crystal; space group; theory; remark; elastic stiffness coefficient c11 [GPa]; elastic stiffness coefficient c12 [GPa]; elastic stiffness coefficient c44 [GPa]
Ti3PbO; Pm-3m; LDA; doubtful; 99.32; 187.9; 22.35
PdNbSe; P213; MACE-MPA-0 (machine-learned potential); -; 102.6; 69.91; -4.90